[MACE-MPA-0 (machine-learned potential)] ZrTaHf6 in Amm2 (remark: doubtful: it relaxed to a cell whose proportions differ from the given one's by over 8%): ΔHf = 0.10 eV atom⁻¹
[r2SCAN] Hf4InC2As in P-6m2: ΔHf = -1.00 eV atom⁻¹
[r2SCAN] Hf2TaWNi2Si6 in Cm: ΔHf = -0.40 eV atom⁻¹
[r2SCAN+D3(BJ)] Ti2NbSnS8 in P2/m: ΔHf = -1.22 eV atom⁻¹
[vdW-DF2] MnPt2Al in Cmmm (remark: not the ground state; doubtful: it includes the strain energy of another functional's geometry): ΔHf = -0.60 eV atom⁻¹
[optPBE-vdW] Na2ScSbSe2S2 in P2/m: ΔHf = -1.25 eV atom⁻¹
[HSE06] ZrMo2SiC4 in P3m1 (remark: doubtful: it includes the strain energy of another functional's geometry): ΔHf = 0.12 eV atom⁻¹
[optB88-vdW] WSn4C5 in P3m1: ΔHf = 0.85 eV atom⁻¹